DFT results

| Crystal | Space group | Case | Theory | Remark | Result |
|---|---|---|---|---|---|
| monoclinic Pt4S2Se3Te3 | Pm | V_Se^0 (site 1 of 3), 24 atoms per supercell | PBEsol | - | electronic density of states near the Fermi level (within about 0.4 eV) 0.327 states/eV per atom |
| tetragonal Sr2Zn4AlSn3 | P-4m2 | - | HSE06 | - | electronic density of states near the Fermi level (within about 0.4 eV) 0.188 states/eV per atom |
| tetragonal RuZnSn4 | I4/mcm | Zn_Sn^0, 24 atoms per supercell | HSE03 | doubtful | electronic density of states near the Fermi level (within about 0.4 eV) 0.189 states/eV per atom |
| tetragonal CrIr2Rh | I-4m2 | V_Ir^0 (site 1 of 2), 32 atoms per supercell | r2SCAN | - | electronic density of states near the Fermi level (within about 0.4 eV) 0.950 states/eV per atom; spin polarisation in the vicinity of the Fermi level 15.95 %; maximum local spin moment 2.788 Bohr magnetons |
| In3Sn | Pm-3m | neutral In vacancy, 32-atom cell | PBEsol | doubtful | electronic density of states near the Fermi level (within about 0.4 eV) 0.523 states/eV per atom |
| monoclinic Pd4AuAl | C2/m | H_i^0, 36 atoms per supercell | PBEsol | - | electronic density of states near the Fermi level (within about 0.4 eV) 0.526 states/eV per atom |
| tetragonal Mg12RhIn3 | P4/mmm | Al_In (site 2 of 2), x_Al = 16.7% | LDA | - | electronic density of states near the Fermi level (within about 0.4 eV) 0.443 states/eV per atom |
| tetragonal Mg2Ir5CoB2 | P4/mbm | H_i^0, 40 atoms per supercell | PBEsol | - | electronic density of states near the Fermi level (within about 0.4 eV) 0.536 states/eV per atom; spin polarisation in the vicinity of the Fermi level -28.83 %; cell spin magnetic moment 9.674 Bohr magnetons; maximum local spin moment 1.853 Bohr magnetons |